Simulation summary

Formula, Symmetry, System, Method, Remark, Result
Ba2LaTaO6, P21/c, "F on O's site, site 4e at 0.2 0.0 0.27", r²SCAN with HSE06 band edges, further charges may be stable, number of unpaired electrons in the +1 charge state 0.00; number of unpaired electrons in the 0 charge state 1
zircon ScVO₄, -, point defect Oᵢ, r²SCAN with HSE06 band edges, -, number of unpaired electrons in the +2 charge state 0.00; number of unpaired electrons in the +1 charge state 1; number of unpaired electrons in the 0 charge state 0.00; number of unpaired electrons in the -2 charge state 0.00
BaTeS3, Pnma, interstitial S, r²SCAN+rVV10 with HSE06 band edges, further charges may be stable, number of unpaired electrons in the +2 charge state 0.00; number of unpaired electrons in the 0 charge state 0.00; number of unpaired electrons in the -1 charge state 1; number of unpaired electrons in the -2 charge state 0.00
GaAlO₃, Pna2₁, "point defect Mg_Ga, site 4a at 0.18 0.84 0.19", r²SCAN with HSE06 band edges, further charges may be stable, number of unpaired electrons in the 0 charge state 1; number of unpaired electrons in the -1 charge state 0.00
SrMg2S3, P-3m1, interstitial S, r²SCAN with HSE06 band edges, -, number of unpaired electrons in the +2 charge state 0.00; number of unpaired electrons in the +1 charge state 1; number of unpaired electrons in the 0 charge state 0.00
BaSi(PO₄)₂, C2/m, "point defect C_O, site 8j at 0.02 0.25 0.33", r²SCAN with HSE06 band edges, further charges may be stable, number of unpaired electrons in the +4 charge state 0.00; number of unpaired electrons in the +2 charge state 0.00; number of unpaired electrons in the 0 charge state 2; number of unpaired electrons in the -1 charge state 1; number of unpaired electrons in the -2 charge state 0.00
SrTiN₂, P4/nmm, point defect Nᵢ, r²SCAN with HSE06 band edges, -, number of unpaired electrons in the +1 charge state 0.00; number of unpaired electrons in the 0 charge state 1
BeGeN2, I-42d, Be on Ge's site, r²SCAN with HSE06 band edges, -, number of unpaired electrons in the -1 charge state 1; number of unpaired electrons in the -2 charge state 0.00
beta-Mg₂V₂O₇, -, "point defect Vac_Mg, site 2i at 0.01 0.29 0.08", r²SCAN with HSE06 band edges, further charges may be stable, number of unpaired electrons in the +4 charge state 2; number of unpaired electrons in the +2 charge state 2; number of unpaired electrons in the +1 charge state 1; number of unpaired electrons in the -2 charge state 0.00
Sr₂InNbO₆, P2₁/c, point defect Mg_In, r²SCAN with HSE06 band edges, further charges may be stable, number of unpaired electrons in the +2 charge state 1; number of unpaired electrons in the 0 charge state 1; number of unpaired electrons in the -1 charge state 0.00
ceria (CeO2), Fm-3m, interstitial H, r²SCAN with HSE06 band edges, -, number of unpaired electrons in the +1 charge state 0.00; number of unpaired electrons in the 0 charge state 1; number of unpaired electrons in the -1 charge state 0.00
γ-GaSe, R3m, "F on Se's site, site 3a at 0 0 0.29", r²SCAN+rVV10 with HSE06 band edges, -, number of unpaired electrons in the +1 charge state 0.00; number of unpaired electrons in the 0 charge state 1; number of unpaired electrons in the -1 charge state 0.00